Calculated properties

0.25 ML O(fcc)/Ir(111)-(2×2), surface Ir atom (bonded to 9 Ir, and to C of the adsorbate; 1.1 Å below the adsorbate-free surface's top heavy atom; one of 2 alike) beside reacted InMe3 (split into CH3In (on Ir) and 2 × CH3 (on Ir)), coverage 0.98 × 10¹⁴ cm⁻² / RPBE ΔSCF on r2SCAN+rVV10 geometries (remark: its lab check passed, but had no case like this; other products may be lower) / binding energy Eb of the iridium 4f7/2 level with respect to the Fermi energy after calibration to one experimental line: 60.39 eV / XPS chemical shift of Ir 4f7/2 from the substrate component: -0.42 eV